Calculated properties

Formula & Symmetry & System & Method & Remark & Result \\
\hline
MoTiS₂TeSe & P3m1 & superlattice period 2 + 2 & r2SCAN+rVV10 & - & density 5.427 g/cm³; mean nearest-neighbour distance 2.497 Å; cell length a 3.372 Å; unit cell dimension c 25.76 Å; Se–neighbour distance averaged over the 3 closest atoms 2.557 Å; Te–neighbour distance averaged over the 3 closest atoms 2.748 Å \\
rutile-type WO₂ & - & - & r2SCAN & - & bulk modulus K 317 GPa \\
Ag₃InSb & Pmmn & - & r2SCAN & - & enthalpy of formation 0.03 eV atom⁻¹ \\
RhNa₂SbSe₄ & P2/m & superlattice period 1 + 1 & r2SCAN & - & enthalpy of formation -0.70 eV atom⁻¹ \\
Ga₂ZnCu₄Mn & P4/mmm & - & PBEsol & - & D(E) averaged from about 0.4 eV below to about 0.4 eV above EF 0.368 states/eV per atom; near-EF spin polarization -11.36 %; max. atomic spin moment ms 3.205 μB \\
MnAuS₂ & P2/c & - & PBEsol & - & enthalpy of formation -0.41 eV atom⁻¹ \\
B19 AuTi & - & - & AM05 & doubtful: the result may owe much to the strain of another method's geometry & magnetic moment 0.26 μ_B/atom \\
ordered PdIn₁.₅Ga₀.₅ & Pn-3m & - & LDA & doubtful & D(E) averaged from about 0.4 eV below to about 0.4 eV above EF 0.349 states/eV per atom \\
YGe₃ & Cmcm & - & N12 & - & enthalpy of formation -0.52 eV atom⁻¹ \\
LaYAu2O4 & P-6m2 & 2 + 2 superlattice & MACE-MPA-0 (machine-learned potential) & - & bulk modulus K 105 GPa \\
CdBaSb₂ & P4/nmm & - & PBEsol & - & enthalpy of formation -0.64 eV atom⁻¹ \\
BiNi₂Sb & Amm2 & - & PBEsol & - & V/N 17.3 Å³ per atom \\